Simulation summary

1. HfBC in P-6m2: mBEEF (remark: doubtful: it includes the strain energy of another functional's geometry) formation energy referenced to the P6/mmm phases of HfB2 and HfC2 130.1 meV per atom
2. Hf2B3C in Imm2: MACE-MPA-0 (machine-learned potential) (remark: doubtful: the cell and its end members may not have kept one structure) formation energy referenced to the P6/mmm phases of HfB2 and HfC2 -31.36 meV per atom